DFT results

We ran r2SCAN+U+rVV10 on Br<sub>7</sub>Li<sub>2</sub>Mn<sub>2</sub> [C2/m, #12] and found that its effective mass of holes at 16° to the a-axis is 0.65 m₀, its hole effective mass at 16° from the c* axis is 1.8 m₀ and its effective hole mass parallel to b is 5.9 m₀.
When FrTl5F6 [C2/m] is calculated with r2SCAN meta-GGA, the effective hole mass parallel to b is 1.0 m₀, the effective mass of holes in a direction inclined at 15° to [101] is 2.0 m₀ and the effective mass of holes in a direction inclined at 14° to [10−1] is 3.2 m₀.
When KLaO2 [R-3m] is calculated with r2SCAN meta-GGA, the m<sub>h</sub>* (ab plane) is 2.4 m₀ and the hole effective mass along [001] is 8.8 m₀.
When YMnInSe3 [P21/m] is calculated with r2SCAN+rVV10, the effective hole mass parallel to b is 0.69 m₀, the hole mass along the a-axis is 0.96 m₀ and the m<sub>h</sub>* (⊥ ab plane) is 1.2 m₀.